Simulation summary

| Compound | Space group | System | Functional | Remark | Formation enthalpy [eV] |
|---|---|---|---|---|---|
| Cs2OsCl6 | Fm-3m | neutral Cs vacancy, 36-atom cell, from the pure elements | PET-OMat-S (machine-learned potential) | - | 3.6 |
| ordered Mg0.5Zn0.5Se | Cm | neutral Mg vacancy (site 2 of 4), 32-atom host supercell, chemical potentials taken from the elemental phases | r²SCAN | - | 5.4 |
| Ba2CaMg3 | P4/mmm | neutral B in an interstitial position, 24-atom host supercell, chemical potentials taken from the elemental phases | PBEsol+D3(BJ) | doubtful: it includes the strain energy of another functional's geometry | 1.6 |
| ScGeSb3Te7 | P3m1 | neutral Ge on the Te site (site 2 of 7), 36-atom host supercell, chemical potentials taken from the elemental phases | r2SCAN+rVV10 | - | 1.5 |
| Sc2HfPt9 | P4/mmm | neutral Pt vacancy (site 4 of 4), 24-atom host supercell, chemical potentials taken from the elemental phases | PET-MAD-S 1.6 (machine-learned potential) | - | 1.9 |
| Hf3VS2Se6 | Cm | neutral S vacancy (next to 1 Hf and 2 V), 36-atom host supercell, chemical potentials taken from the elemental phases | MACE-MPA-0 (machine-learned potential) | doubtful: it includes the strain energy of another functional's geometry | 1.5 |
| CaCuO2 | Cmmm | neutral Ca vacancy, 32-atom host supercell, chemical potentials taken from the elemental phases | LDA | doubtful: it includes the strain energy of another functional's geometry | 8.6 |
| TaNbO5 | C2 | neutral Ta on the Nb site, 28-atom host supercell, chemical potentials taken from the elemental phases | r²SCAN | - | -0.6 |